First-principles data

TaN (P63/mmc, hexagonal) ((11-20) biaxial strain, ε_∥ = -1.5%, ε_⊥ = 0) was studied in SevenNet-l3i5 (machine-learned potential), where its ΔE vs. the undeformed cell equals 11.46 meV atom⁻¹ and its mean in-plane normal stress in the tension-positive convention equals -11.47 GPa.
Within MACE-MPA-0 (machine-learned potential), ordered Ta0.5Nb0.5N (Fdd2, orthorhombic) is found to have a volume per atom of 10.8 Å3/atom.